First-principles data

We ran GGA-PBEsol on Rh$_{2}$Co$_{3}$Ni [C2/m] (+1% [001] uniaxial strain) and found that its average volume per atom is 12 Å3/atom.
When Al5NAs4 [Imm2] (on the lattice of Ga5NAs4) is calculated with r²SCAN, the lowest zone-center optical phonon frequency (negative if imaginary) is -44.87 cm-1.
We ran r²SCAN+SOC on Sc2Au2CuZnAl2 [P-4m2] and found that its DOS within ~0.2 eV of E$_{F}$ is 0.217 states/eV per atom.
When VOsSb [F$\bar{4}$3m] is calculated with GGA-PBEsol, the lowest zone-center optical phonon frequency (negative if imaginary) is 191.7 cm-1.
We ran GGA-PBEsol on Ca$_{3}$Mg$_{3}$Ag$_{2}$Au$_{4}$ [Cm] and found that its DOS within ~0.4 eV of E$_{F}$ is 0.448 states/eV per atom, its polycrystalline shear modulus in the Voigt-Reuss-Hill approximation is 21.42 GPa, its Young's modulus E in the Hill approximation is 54.72 GPa, its frequency of the highest optical mode at Γ in the computed cell is 263.1 cm-1, its excess enthalpy over a mechanical mixture of R$\bar{3}$m CaMgAu$_{2}$ and R$\bar{3}$m CaMgAg$_{2}$ is -10.06 meV/atom and its polycrystalline Poisson's ratio ν (Hill average) is 0.277.
We ran HISS on Sr$_{3}$SSe$_{2}$ [P$\bar{3}$m1] (-0.5% [1$\bar{1}$00] uniaxial strain) and found that its lowest zone-center optical phonon frequency (negative if imaginary) is 79.99 cm-1.
We ran r²SCAN on HfPd2 [Fddd] and found that its DOS within ~0.2 eV of E$_{F}$ is 0.265 states/eV per atom, its intraband plasma frequency ω$_{p}$ (isotropic average) is 3.047 eV and its bulk resistivity × MFP, directional mean is 32.23 10⁻¹⁶ Ω m².
We ran HSE12s on Ag2ZnGeS4 [I-42m] and found that its average volume per atom is 22 Å3/atom.
We ran r²SCAN on chalcopyrite BeSnAs$_{2}$ and found that its polycrystalline shear modulus in the Voigt-Reuss-Hill approximation is 46.41 GPa, its Young's modulus E in the Hill approximation is 113.5 GPa, its elastic constant C$_{11}$ is 112.9 GPa, its elastic constant C$_{12}$ is 47.80 GPa and its elastic constant C$_{13}$ is 44.79 GPa.
We ran r²SCAN on BaAgSi [P6$_{3}$/mmc] and found that its average volume per atom is 28 Å3/atom.
When Zr$_{5}$TaSi$_{4}$ [P4/m] is calculated with r²SCAN, the basal-plane ρ$_{e}$-ph at room temperature is 23.32 micro-ohm cm, the phonon-limited resistivity along the c axis at room temperature is 24.53 micro-ohm cm, the EPC constant λ is 0.283 and the 300 K electron mean free path is 7.004 nm.
When NaIn$_{3}$P$_{2}$Te$_{2}$ [P$\bar{4}$m2] (biaxially strained by -3% in the (001) plane) is calculated with HSE, the calculated energy band gap is 1.1 eV.